Compound, Case, Functional, Remark, Reaction threshold energy from thermochemistry at 0 K [eV]
the gas-phase dissociative electron attachment e⁻ + ZnH(OEt) → Zn(OEt) + H⁻, -, ωB97M-V//ωB97X-D3(BJ), not checked against measurements, 2.73
the gas-phase ion-pair formation e⁻ + Rh(acac)(chd) → Rh(chd)⁺ + acac⁻ + e⁻, "acac: acetylacetonato, chd: 1,3-cyclohexadiene", PBE0-D3(BJ)//ωB97X-D3(BJ), not checked against measurements, 7.53
the gas-phase dissociative electron attachment e⁻ + Mo(C2H4)(CO) → Mo(CO)⁻ + C2H4, -, CCSD(T)//ωB97X-D3(BJ), not checked against measurements; a ground state's spin is unsure, 0.51
gas-phase dissociative electron attachment e⁻ + Mo(NtBu)Cl2 → Mo(NtBu)Cl + Cl⁻, -, r²SCAN-D4//ωB97X-D3(BJ), not checked against measurements, 0.69